Simulation summary

- (100)-oriented Ga5AsSb4 surface (No. 44), 6.5 Å film: PBE calculated smallest direct gap 0.376 eV [experimental value: bulk GaAs0.2Sb0.8 (alloy, F-43m): band gap = 0.68 eV (polycrystal, 300 K, optical)]
- CuGaI4 (C2/m), sheet, 3 layers: PBE+D3(BJ) work function 4.99 eV